| formula | symmetry | case | method | remark | electron affinity (EA) [eV] |
|---|---|---|---|---|---|
| Sr2PtSbO6(100) | C2/m | Sr-terminated, with O beneath, from the bulk band edges | HSE06 | The ionisation energy lies outside the usual range, so it may be wrong | 0.47 |
| Mg2ZrO4 | C2/m | (11-1) surface, ending in O over O and Mg, from the bulk band edges | r2SCAN | - | 1.82 |